* triclinic C₁₁H₁₁BrO₂S (P1̄, #2): r2SCAN+rVV10 S 3p electron count per atom (filled states) 1.8, DOS-weighted average of E − E_VBM over occupied S 3p states -6.89 eV, Br 4p electron count per atom (filled states) 5.0, DOS-weighted average of E − E_VBM over occupied Br 4p states -1.96 eV
* monoclinic CmTa₂O₇ (C2/m, #12): r²SCAN Cm 6d PDOS per atom integrated over occupied states 1.2, occupied Cm 6d band center relative to the Fermi level -3.41 eV, Cm 5f PDOS per atom integrated over occupied states 6.9, occupied Cm 5f band center relative to the Fermi level -1.77 eV, Ta 5d electron count per atom (filled states) 2.3, tantalum 5d band centre (filled states only, Fermi level at zero) -4.19 eV
* cubic CaIn₄La (F4̄3m, #216): r²SCAN La 5d electron count per atom (filled states) 2.3, lanthanum 5d band centre (filled states only, Fermi level at zero) -1.78 eV, La 4f electron count per atom (filled states) 0.1, lanthanum 4f band centre (filled states only, Fermi level at zero) -1.17 eV, In 5s electron count per atom (filled states) 1.1, indium 5s band centre (filled states only, Fermi level at zero) -5.54 eV
* monoclinic C₉H₆F₃NOS (P2₁, #4): r2SCAN+rVV10 C 2p electron count per atom (filled states) 2.6, DOS-weighted average of E − E_VBM over occupied C 2p states -5.02 eV, H 1s electron count per atom (filled states) 0.6, DOS-weighted average of E − E_VBM over occupied H 1s states -5.65 eV, O 2p electron count per atom (filled states) 4.7, DOS-weighted average of E − E_VBM over occupied O 2p states -3.55 eV